First-principles data

Q: What does HSE06 ΔSCF on r2SCAN geometries give for an interstitial N atom in ordered Hf0.5Zr0.5O2 in Pc, No. 7 (polar orthorhombic phase, Hf and Zr in alternate (001) planes, charge +3, atom: N with 3 O at 1.43 Å, 2 Hf at 2.26 to 2.38 Å and 1 Zr at 2.93 Å, part of the defect) (remark: such values missed their lab check)?
A: The N 1s BE shift referenced to the nitrogen-on-oxygen defect with charge -1 is 9.77 eV.